Computed values

PBE+D3(BJ) run on AlBNAs [P-6m2], at 1.5 GPa finished: cell parameter a = 3.246 Å, c lattice constant = 6.264 Å, mass per unit volume = 3.682 g/cm³, ⟨dNN⟩ = 1.874 Å, shortest As–neighbor distance in the first coordination shell = 1.874 Å, maximum first-shell As–neighbour separation r_max = 1.874 Å
PBEsol+D3(BJ) run on Mg [No. 225] (remark: doubtful) finished: average Fermi velocity = 10.85 10⁵ m/s
MACE-MPA-0 (machine-learned potential) run on Sr2SnHfO6 [No. 123] finished: formation energy from the elements = -2.93 eV atom⁻¹
PET-OMAD-S+D3(BJ) (machine-learned potential) run on Zn2NI [P3m1] finished: formation energy from the elements = -0.10 eV atom⁻¹
MACE-MPA-0 (machine-learned potential) run on BaGeO3 [Amm2] finished: volume = 14.8 Å3/atom
DFT (PBE) run on Pb3Ge3WO12 [No. 146], +2% biaxial strain in the (0001) plane finished: theoretical bandgap = 3.72 eV
rev-vdW-DF2 run on YGe2SbTe5 [P3m1], +0.75% biaxial strain in the (0001) plane finished: εzz (z normal to the (0001) plane) = -0.593 %
HSE06@PBE run on Al6TeO12 [No. 148] finished: theoretical lowest direct bandgap = 5.258 eV